DFT results

r²SCAN+rVV10 gives BaCu2Te2 (Pnma) (elements: Cu and Te) an energy cost of the most favourable interchange of one copper atom and one tellurium atom of 3.68 eV.